DFT results

Crystal  Symmetry  Functional  Frequency of the lowest Γ-point optical mode (negative values denote imaginary frequencies) [1/cm]
TaSbS5  I4mm  MACE-MPA-0 (machine-learned potential)  -75.08